PBEsol gives cobalt digermanide (space group C2/m) a V/N of 14.1 Å³/atom.

HSEsol predicts that BaIn₃Mg (space group I4mm) has a V/N of 28.5 Å³/atom.